Simulation summary

gaseous WHCl3⁻, quartet, anion of: trichlorohydridotungsten
functional: ωB97X-D3(BJ)
zero-point energy: 0.243 eV
lowest harmonic wavenumber: 36 cm-1
highest harmonic wavenumber: 1966 cm-1

gaseous TaFCl4⁺, doublet, cation of: tetrachlorofluorotantalum
functional: ωB97X-D3(BJ)
zero-point energy: 0.209 eV
lowest harmonic wavenumber: 22 cm-1
highest harmonic wavenumber: 740 cm-1

gaseous SiMe3(iPr), name: isopropyltrimethylsilane
functional: ωB97X-D3(BJ)
zero-point energy: 5.600 eV

gaseous AlMe(tBu)⁺, singlet, cation of: (tert-butyl)(methyl)aluminium
functional: ωB97X-D3(BJ)
zero-point energy: 4.277 eV

gaseous CF2ClCF2Cl⁻, doublet, much stretched, anion of: 1,2-dichlorotetrafluoroethane
functional: ωB97X-D3(BJ)
zero-point energy: 0.619 eV
lowest harmonic wavenumber: 56 cm-1
highest harmonic wavenumber: 1343 cm-1

gaseous TaCl3(OtBu)⁺, singlet, cation of: (tert-butoxo)trichlorotantalum
functional: ωB97X-D3(BJ)
zero-point energy: 3.556 eV

gaseous Ta(GeH3)Cl4⁺, doublet, rearranged, cation of: tetrachloro(germyl)tantalum
functional: ωB97X-D3(BJ)
zero-point energy: 0.819 eV

gaseous WOCl4(AsH3)⁻, doublet, anion of: (arsine)tetrachlorooxotungsten
functional: ωB97X-D3(BJ)
zero-point energy: 0.894 eV